First-principles data

Q: What does r2SCAN+rVV10 give for rhombohedral CaPuBr6 in #148?
A: The heat of formation is -1.83 eV per atom.